Computed values

clean silicon (001) 2×1 surface under an equibiaxial in-plane strain of +3.0%, reaction GeH4(g) → GeH3* + H* (dissociative adsorption) at the two atoms of one dimer (bare Si and bare Si), 2.51 nm² supercell | rev-vdW-DF2//r²SCAN+rVV10 (remark: not checked against measurements) | adsorption energy before reaction (negative if bound): -0.43 eV | reaction energy with the separated reactants as the zero of energy, to the product: -2.19 eV
(101) surface of α-cristobalite SiO2 with a single-silanol density of 4.9 nm⁻², etch step (*O)3SiF + H2(g) → (*O)2SiHF + *OH (H2 breaking the Si-O back bond), cell area 1.63 nm² | RPBE//r²SCAN+rVV10 (remark: not checked against measurements) | reactant adsorption energy (negative if bound): 0.02 eV | product energy minus the sum of the isolated reactant energies: 1.71 eV | product energy relative to the separated reactants at the best site found: 1.09 eV